We ran r2SCAN on CoNiSi2 [Pmn21] and found that its cell length a is 3.173 angstrom, its lattice constant b is 5.132 angstrom, its c lattice constant is 5.734 angstrom, its mass density is 6.181 g/cc, its average nearest-neighbour interatomic distance is 2.258 angstrom and its minimum distance between any two atoms is 2.243 angstrom.
We ran PBE+D3(BJ) on Se-site P in rhombohedral BiSbSeTe2 [R3m, rhombohedral] (site fraction 1/7) and found that its cell length a is 4.216 angstrom, its c lattice constant is 29.52 angstrom, its average distance from the dopant site to its 6 nearest neighbors is 2.904 angstrom and its relative change in volume per atom is -1.312 %.
We ran r2SCAN on Al-site Zn in fluorite-type Al2Cu [Fm-3m, cubic] (site fraction 1/16) and found that its cell length a is 5.730 angstrom, its average distance from the dopant site to its 4 nearest neighbors is 2.500 angstrom and its relative change in volume per atom is -0.148 %.
We ran PBE on Sr-site La in orthorhombic SrCu2O3 [Pmmn, orthorhombic] (site fraction 1/8) and found that its cell length a is 4.003 angstrom, its lattice constant b is 11.56 angstrom, its c lattice constant is 3.553 angstrom, its average distance from the dopant site to its 8 nearest neighbors is 2.576 angstrom and its relative change in volume per atom is -0.132 %.
When hexagonal ordered Mg0.625Hg0.375 [P63/mcm, hexagonal] is calculated with PBE, the cell length a is 8.363 angstrom and the c lattice constant is 5.848 angstrom. Measurements on it find a = 8.26 Å (Mn5Si3 type).
We ran PBE on triclinic Zr3CN2 [P-1, triclinic] and found that its cell length a is 3.276 angstrom, its lattice constant b is 5.683 angstrom and its c lattice constant is 8.664 angstrom.
We ran PBEsol on Zn at a substitutional site (site 1 of 2) in hexagonal germanium [P63/mmc, hexagonal] (site fraction 1/36) (remark: doubtful: the cells may differ in a second way, such as a distortion that only some of them made, so their differences needn't come from the stated change) and found that its cell length a is 2.967 angstrom, its c lattice constant is 9.654 angstrom, its average distance from the dopant site to its 12 nearest neighbors is 2.977 angstrom and its relative change in volume per atom is -0.334 %.
We ran PBEsol on orthorhombic TiMo2RuN2 [Imm2, orthorhombic] and found that its cell length a is 4.173 angstrom, its lattice constant b is 4.179 angstrom and its c lattice constant is 7.938 angstrom.
We ran PBE on As substituting for Se (site 2 of 2) in SnSSe [C2] (1 in 8) and found that its cell length a is 13.05 angstrom, its lattice constant b is 7.622 angstrom, its c lattice constant is 7.679 angstrom, its average distance from the dopant site to its 3 nearest neighbors is 2.722 angstrom and its relative change in volume per atom is 0.330 %.
We ran r2SCAN on Pb-site Sb in cubic Laves phase Au2Pb (site fraction 1/8) and found that its cell length a is 8.040 angstrom, its average distance from the dopant site to its 16 nearest neighbors is 3.359 angstrom and its relative change in volume per atom is -0.201 %.
When Si substituting for As (site 4 of 4) in GaAlAs2 [P1] (1 in 16) is calculated with r2SCAN, the cell length a is 4.016 angstrom, the lattice constant b is 6.932 angstrom, the c lattice constant is 6.949 angstrom, the average distance from the dopant site to its 4 nearest neighbors is 2.408 angstrom and the relative change in volume per atom is 0.008 %.
We ran PBE on Sn-site In in rhombohedral PbSnSeTe [R3m, rhombohedral] (site fraction 1/7) and found that its cell length a is 4.461 angstrom, its c lattice constant is 21.95 angstrom and its average distance from the dopant site to its 6 nearest neighbors is 3.166 angstrom.
We ran PBEsol on trigonal Sc2AlN3 [P-3m1, trigonal] and found that its cell length a is 3.076 angstrom and its c lattice constant is 7.476 angstrom.
When In-site Mg (next to 1 Au, 5 In, 3 Ni and 2 Pd) in monoclinic Pd2Ni2AuIn5 [Pm, monoclinic] (Mg doping level: 20%) is calculated with PBEsol, the cell length a is 5.339 angstrom, the lattice constant b is 4.372 angstrom, the c lattice constant is 7.704 angstrom, the average distance from the dopant site to its 11 nearest neighbors is 2.886 angstrom and the relative change in volume per atom is -1.241 %.
When monoclinic ordered In0.5Al0.5P0.5As0.5 [Pm, monoclinic] is calculated with PBEsol, the cell length a is 7.074 angstrom, the lattice constant b is 4.083 angstrom, the c lattice constant is 7.075 angstrom, the mass density is 4.268 g/cc, the average nearest-neighbour interatomic distance is 2.441 angstrom and the lattice angle β of the conventional cell is 109.4 degrees.
When Si-site Ga in cubic magnesium orthosilicate [Fd-3m, cubic] (Ga doping level: 12.5%) is calculated with PBEsol, the cell length a is 8.118 angstrom, the average distance from the dopant site to its 4 nearest neighbors is 1.861 angstrom and the relative change in volume per atom is 1.515 %.